Computed values

With PBEsol (partly with r2SCAN force constants) + T-matrix, we obtain for a cadmium atom occupying a silicon lattice site in 4H-SiC (hexagonal Si position in the 4H lattice, charge q = +1, 3 unpaired e⁻) (remark: not checked against measurements; the defect's scattering is probably a little low; a charged defect's resonance can depend on the cell's size; leaves out scattering by the defect's spin or reorientation; from a small supercell, whose images affect the defect strongly; sensitive to a small gap between the defect's levels) a lowest resonant phonon-scattering frequency (sharp or broad, from the scattering phase shifts) of 3.7 THz.

With transition-state theory on RPBE with r2SCAN+rVV10's prefactor, we obtain for an adsorbed Ti monomer on Cu(110) stretched biaxially by 3% (remark: not checked against measurements; the adatom is metastable, as it's lower once it enters or rearranges the surface) a rate per path of hopping in the second easiest direction (25 °C) of 1.3e-10 s⁻¹, a rate per path of hopping in the second easiest direction (100 °C) of 4.1e-06 s⁻¹, a rate per path of hopping in the second easiest direction (250 °C) of 0.55 s⁻¹ and a rate per path of hopping in the second easiest direction (400 °C) of 380 s⁻¹.

With RPBE//rev-vdW-DF2, we obtain for the reaction MoCp2Cl2* → Mo(cyclo[CCHCHCHCH])CpCl2* + H* on Mo(110) precovered with 24.0 B per nm² (lateral cell area: 1.75 nm²) (remark: the barrier may be too high, as the path starts above the reactants' lowest state; the search may have missed a lower arrangement of the layer; it binds differently on the clean surface; further bonds break past the saddle) an energy of the transition state less that on the clean surface, both relative to the gas of 1.12 eV.

Calculations on a Ga atom (bonded to 4 O; 3.85 Å from the defect) at an O vacancy (charge +2; the missing O was bonded to 3 Ga; nearest metals Ga at 2.1 Å, Ga at 2.2 Å, Ga at 3.0 Å, Ga at 3.1 Å and Ga at 3.3 Å) in Ga2O3 (amorphous) with DFT (r2SCAN) (remark: not checked against measurements; a learned potential made the glass; without the cell's charged background, about 0.2 eV higher per unit of positive charge; with the core hole its sign may differ) yield an initial-state Ga 1s binding-energy shift (relative to its element's mean in the defect-free film) of 0.56 eV and an initial-state Ga 1s binding-energy shift (relative to the same atom without the defect) of 0.62 eV.

Calculations on a boron atom occupying a magnesium lattice site paired with an aluminum atom occupying a magnesium lattice site in cubic MgO (space group No. 225) (charge +1, Cs symmetry, local vibrational mode: the highest of 3) with RPBE at r2SCAN's lattice (remark: its lab check passed, but had no case like this) yield a harmonic wavenumber of 721 cm-1.

Calculations on Ga at the coincidence interface of Cu(111) with β-Si3N4(0001) (one solute atom per 0.50 nm², matched at 9:1 surface cells, rotated by 0°, Si3N4 strained by -0.3% and -0.3%) with RPBE (remark: the same calculation in r2SCAN missed its lab check; an idealized interface, with no sites tried inside the Si3N4; the fracture surfaces are metastable; the conductor would break within itself first; holds only for this coverage, as the guest rebuilds the face; includes a transfer of charge that parted faces wouldn't have) yield a Rice-Wang change in the work of separation per solute atom (negative if embrittling) (solute on the Si3N4 fracture surface) of -0.57 eV.

Calculations on [Ru(HSO4)(H2O)5]+ in aqueous media (octahedral, singlet, ligand bound by 1 sulfuryl O, protonated at sulfuryl O; ligand, in any protonation state: sulfate) with ωB97M-V/SMD//B3LYP-D4 with no outer waters yield a HOMO energy of -8.397 eV, a LUMO energy (may be a diffuse state) of 0.396 eV, a continuum solvation energy of -468.4 kJ/mol and a dipole moment (about the center of mass) of 23.42 D.

Calculations on an O atom (bonded to 3 Ga at 1.86 to 1.94 Å) in a-Ga-Zn-O (cation ratio Ga:Zn = 1:1) (quenched sample no. 4, free of defects) with r2SCAN with semicore states (remark: such values missed their lab check; a learned potential made the glass) yield a quadrupole coupling C_Q of ¹⁷O of 5.71 MHz.